{"compound": "Cu4Sb", "space_group": "I4/m", "method": "r2SCAN meta-GGA", "D(E_F) [per eV per atom]": 0.28}